With r2SCAN, we obtain for Cs4KRb3Hg4Te4 [P222] a calculated band gap of 2.21 eV.
With r2SCAN, we obtain for the (100) tetragonal GaAl2P2Sb surface [No. 119] (slab thickness = 4.0 Å) a surface formation energy of 0.62 J m-2.
With LDA, we obtain for Bi replacing Te in rhombohedral Ge2SeTe [No. 160] (substitution level 1/7) (remark: doubtful: it relaxed to a cell whose proportions differ from the given one's by over 8%) a ΔE_sub of 1.07 eV.
With r2SCAN, we obtain for the (11-20) rhombohedral NbAu2Ag surface [No. 160] (slab thickness = 5.8 Å) a WF of 4.46 eV.
With r²SCAN-L, we obtain for triclinic SrNi10Au2B6 [No. 1] (far configuration) (remark: doubtful: it includes the strain energy of another functional's geometry) a pair binding energy (negative = bound) of 0.057 eV.
With LDA, we obtain for cubic ScPt4Au [No. 216] (remark: doubtful: it includes the strain energy of another functional's geometry) an E_form of -0.54 eV atom⁻¹.
With vdW-DF-C09, we obtain for the (100) tetragonal RbLiSe surface [No. 129] (slab thickness = 16.0 Å) a VBM depth below vacuum of 3.78 eV.
With r²SCAN+D3(BJ)-ATM, we obtain for a neutral Ba vacancy in BaLaCuS2Se [Cmcm] (36-atom cell) (remark: doubtful: the moment doesn't fit the electron count, so bands are partly filled on this k-mesh) a total magnetization of the cell of 1.586 μ_B and a highest spin moment of any atom of 0.213 μ_B.
With PBEsol, we obtain for the (110) orthorhombic Cu2CdSiS2Se2 surface [No. 42] (slab thickness = 13.9 Å) a surface formation energy of 0.62 J m-2.
Calculations on the (110) orthorhombic MgCdTe2 surface [No. 26] (slab thickness = 7.9 Å) with HSE06 yield a mean nearest-neighbour distance of 2.737 Å, a distance between the top and bottom atomic planes of the slab of 5.888 Å and a min. internuclear distance of 2.681 Å.
With HISS, we obtain for the (110) surface of FeF2 [C2/m] (9.2 Å film) (remark: not the ground state) a highest spin moment of any atom of 3.613 μ_B.
Calculations on the (100) surface of KNi2Sb2P2 [Immm] (12.6 Å film) with PBEsol yield a WF of 3.92 eV.